1. Mo(HCl)NCl4* → MoNCl4* + HCl* on the Mo/N-terminated β-Mo2N(001) surface: r2SCAN+rVV10//rev-vdW-DF2 (remark: this method puts whole depositions too far uphill) reaction energy with each species adsorbed separately -0.29 eV
2. Langmuir–Hinshelwood step MoO(OH)* + H* → MoO* + H2O* on the Si-terminated (10-11) plane of hexagonal-phase MoSi2: optB88-vdW//rev-vdW-DF2 (remark: this method puts whole depositions too far uphill) reaction energy with each species adsorbed separately 1.51 eV